With r2SCAN, we obtain for an O atom (bonded to 1 In, 1 Ga and 1 Zn at 1.81 to 2.08 Å) in low-density a-InGaZnO4 (ρ = 5.24 g/cm³) (defect-free, quenched sample 8) (remark: such values missed their lab check; a learned potential made the glass) a C_Q(¹⁷O) of 5.20 MHz and an asymmetry parameter of the nuclear quadrupole interaction of 0.23.